Simulation summary

rhombohedral GaScN₂ (101̄0) surface in #166, 5.4 Å film by DFT-PBEsol -> E_vac − E_VBM 3.56 eV